DFT results

zinc blende boron nitride, boron-site vanadium, net spin 2 μB at charge 0 and 3 μB at charge -1 / r2SCAN meta-GGA (remark: such energies were too low in their lab check) / E$_{opt}$ (vertical), electron photoionization to the conduction band from charge -1 0.54 eV / photon energy of vertical emission on hole capture at charge -1, if radiative 4.46 eV
monoclinic zirconium dioxide [P2$_{1}$/c, monoclinic], zirconium-site platinum, net spin 2 μB at charge +2 and 1 μB at charge +1 / r2SCAN meta-GGA (remark: the same atoms are lower as another defect; one charge would lose its carrier to a band; the host also self-traps holes; such energies were too low in their lab check) / vertical excitation energy from the VBM to the defect level, initial charge state +2 0.41 eV
rhombohedral perovskite LAO, aluminum-site antimony, net spin 0 μB at charge +2 and 1 μB at charge +1 / r2SCAN meta-GGA (remark: one charge is never the lowest (negative U); such energies were too low in their lab check) / E$_{opt}$ (vertical), electron photoionization to the conduction band from charge +1 1.80 eV / photon energy of vertical emission on hole capture at charge +1, if radiative 2.59 eV
sinoite (disilicon dinitride oxide), silicon-site titanium, net spin 1 μB at charge -1 and 2 μB at charge -2 / HSE06 hybrid DFT (remark: one charge is never the lowest (negative U); such energies were too low in their lab check) / E$_{opt}$ (vertical), electron photoionization to the conduction band from charge -2 1.01 eV / photon energy of vertical emission on hole capture at charge -2, if radiative 5.58 eV
HZO (HfZrO$_{4}$) [Pc, monoclinic], hydrogen interstitial next to an oxygen vacancy, on the O site with 2 Hf + 2 Zr neighbours at a mean 2.19 Å, net spin 0 μB at charge -1 and 1 μB at charge -2, in a metastable form at charge -2 / HISS (remark: such values missed their lab check) / E$_{opt}$ (vertical), electron photoionization to the conduction band from charge -2 1.34 eV
rutile titania [P4$_{2}$/mnm, tetragonal], titanium-site chromium, net spin 1 μB at charge +1 and 2 μB at charge 0 / r2SCAN meta-GGA (remark: depends on the cell's size; the host also self-traps holes; such energies were too low in their lab check) / vertical excitation energy from the VBM to the defect level, initial charge state +1 1.41 eV
rutile germania [P4$_{2}$/mnm, tetragonal], oxygen-site nitrogen, net spin 1 μB at charge 0 and 0 μB at charge -1 / r2SCAN meta-GGA (remark: such energies were too low in their lab check) / E$_{opt}$ (vertical), electron photoionization to the conduction band from charge -1 2.17 eV / photon energy of vertical emission on hole capture at charge -1, if radiative 0.33 eV / vertical excitation energy from the VBM to the defect level, initial charge state 0 2.48 eV
β-silicon nitride, silicon-site phosphorus next to silicon-site germanium, net spin 1 μB at charge -2 and 0 μB at charge -3 / HISS (remark: it has rearranged away from the named sites; one charge is never the lowest (negative U); the pair isn't bound at some charges; such values missed their lab check) / E$_{opt}$ (vertical), electron photoionization to the conduction band from charge -3 2.82 eV / photon energy of vertical emission on hole capture at charge -3, if radiative 3.80 eV / vertical excitation energy from the VBM to the defect level, initial charge state -2 6.59 eV
bixbyite indium(III) oxide, indium-site yttrium, on the In site with 6 O neighbours at a mean 2.19 Å, net spin 1 μB at charge +1 and 0 μB at charge 0 / DD-r²SCAN (remark: the host also self-traps holes; such values missed their lab check) / vertical excitation energy from the VBM to the defect level, initial charge state +1 1.97 eV
monoclinic HfO2 [P21/c], Al on Hf's site next to Al on Hf's site, net spin 2 μB at charge +2 and 1 μB at charge +1 / HSE06 hybrid DFT (remark: the same atoms are lower as another defect; the host also self-traps holes; such energies were too low in their lab check) / vertical excitation energy from the VBM to the defect level, initial charge state +2 1.83 eV
wurtzite zinc(II) oxide, oxygen-site carbon, net spin 2 μB at charge 0 and 1 μB at charge -1 / r2SCAN meta-GGA (remark: one charge would lose its carrier to a band; such energies were too low in their lab check) / E$_{opt}$ (vertical), electron photoionization to the conduction band from charge -1 0.53 eV / photon energy of vertical emission on hole capture at charge -1, if radiative 0.73 eV
monoclinic gallium(III) oxide, hydrogen interstitial next to a gallium vacancy, on the Ga site with 4 O neighbours at a mean 1.84 Å, net spin 2 μB at charge +2 and 1 μB at charge +1 / HISS (remark: the same atoms are lower as another defect; the host also self-traps holes; such values missed their lab check) / vertical excitation energy from the VBM to the defect level, initial charge state +2 4.50 eV
wurtzite aluminum nitride [P6$_{3}$mc, hexagonal], nitrogen vacancy next to aluminum-site boron, net spin 1 μB at charge -2 and 0 μB at charge -3, in a metastable form at charge -2 / r2SCAN meta-GGA (remark: it has rearranged away from the named sites; one charge is never the lowest (negative U); the same atoms are lower as another defect; such energies were too low in their lab check) / E$_{opt}$ (vertical), electron photoionization to the conduction band from charge -3 1.33 eV / photon energy of vertical emission on hole capture at charge -3, if radiative 3.57 eV
C-type yttria, oxygen-site chlorine, net spin 1 μB at charge 0 and 2 μB at charge -1 / HSE06 hybrid DFT (remark: such energies were too low in their lab check) / E$_{opt}$ (vertical), electron photoionization to the conduction band from charge -1 1.80 eV
zircon-type hafnium orthosilicate, hafnium-site antimony, net spin 1 μB at charge -2 and 0 μB at charge -3 / DD-r²SCAN (remark: one charge is never the lowest (negative U); a lower electronic state was found; such values missed their lab check) / E$_{opt}$ (vertical), electron photoionization to the conduction band from charge -3 3.97 eV / photon energy of vertical emission on hole capture at charge -3, if radiative 4.61 eV
diamond cubic silicon [Fd$\bar{3}$m, cubic], fluorine interstitial next to a carbon substitutional, net spin 1 μB at charge 0 and 0 μB at charge -1, in a metastable form at charge -1 / HISS (remark: one charge is never the lowest (negative U); one charge would lose its carrier to a band; such values missed their lab check) / E$_{opt}$ (vertical), electron photoionization to the conduction band from charge -1 0.15 eV / photon energy of vertical emission on hole capture at charge -1, if radiative 1.27 eV
sphalerite zinc telluride, hydrogen interstitial, net spin 0 μB at charge +1 and 1 μB at charge 0 / r2SCAN meta-GGA (remark: one charge is never the lowest (negative U); such energies were too low in their lab check) / E$_{opt}$ (vertical), electron photoionization to the conduction band from charge 0 1.20 eV / photon energy of vertical emission on hole capture at charge 0, if radiative 0.60 eV
sapphire (aluminum oxide), aluminum self-interstitial, net spin 0 μB at charge +1 and 1 μB at charge 0, in a metastable form at charge +1 / DD-r²SCAN (remark: a lower electronic state was found; such values missed their lab check) / E$_{opt}$ (vertical), electron photoionization to the conduction band from charge 0 4.65 eV / photon energy of vertical emission on hole capture at charge 0, if radiative 5.50 eV
zinc blende gallium(III) arsenide, arsenic-site chlorine, net spin 0 μB at charge +2 and 1 μB at charge +1 / DD-r²SCAN (remark: one charge is never the lowest (negative U); such values missed their lab check) / E$_{opt}$ (vertical), electron photoionization to the conduction band from charge +1 0.65 eV / photon energy of vertical emission on hole capture at charge +1, if radiative 0.69 eV
fluorite calcium fluoride, calcium-site lanthanum, net spin 0 μB at charge +1 and 1 μB at charge 0 / HSE06 hybrid DFT (remark: such energies were too low in their lab check) / E$_{opt}$ (vertical), electron photoionization to the conduction band from charge 0 2.50 eV / photon energy of vertical emission on hole capture at charge 0, if radiative 6.94 eV
diamond-cubic germanium [Fd$\bar{3}$m, cubic], nitrogen substitutional next to an aluminum substitutional, net spin 0 μB at charge 0 and 1 μB at charge -1 / HSE06 hybrid DFT (remark: one charge is never the lowest (negative U); such energies were too low in their lab check) / E$_{opt}$ (vertical), electron photoionization to the conduction band from charge -1 0.76 eV